Simulation summary

Task: estimate the r2SCAN meta-GGA result for NaVO2 (C2/m).
Answer: Neel temperature 147 K and Curie Weiss temperature -62 K

Task: estimate the r2SCAN meta-GGA result for Zn2CrTa2O8 (P-1).
Answer: Neel temperature 16 K, mean field temperature 146 K, Curie Weiss temperature -146 K, magnon bandwidth 16 meV, fastest magnon speed 6.3 km/s and slowest magnon speed 0.31 km/s